First-principles data

LAK run on CdSnTe2 in P4/mmm (remark: doubtful) finished: energy of mixing from SnTe and CdTe in the Fm-3m structure = -3.714 meV/atom